Simulation summary

CsRbOsO4(100) slab (space group #82), 6.6 Å thick film / HSE06 / average distance from each atom to its closest neighbor 2.063 angstrom / slab thickness d between the centres of the outermost atoms 4.827 angstrom / min. internuclear distance 1.757 angstrom
Ag2GaAl4(11-20) slab (space group #166), 4.5 Å thick film / r2SCAN / average distance from each atom to its closest neighbor 2.703 angstrom / slab thickness d between the centres of the outermost atoms 3.047 angstrom / min. internuclear distance 2.682 angstrom